Simulation summary

| Formula | Functional | Remark | Shortest bond from adsorbate Rh to surface Al [Å] | Shortest bond from adsorbate F to surface Al [Å] | Longest Rh-F bond length within the adsorbate [Å] |
|---|---|---|---|---|---|
| RhF₆(ads) on RhAl(110) with Al/Rh termination | rev-vdW-DF2 | some starts fell apart, so it may be short-lived | 3.13 | 1.77 | 2.13 |